{"compound": "spinel GeFe₂O₄", "system": "+1.6% uniaxial strain along [111], other dimensions held", "method": "PBE", "mean distance to the closest neighbouring atom [Å]": 1.905, "shortest O–X distance (X in the first shell) [Å]": 1.810, "maximum distance from O to its first-shell neighbors [Å]": 1.811}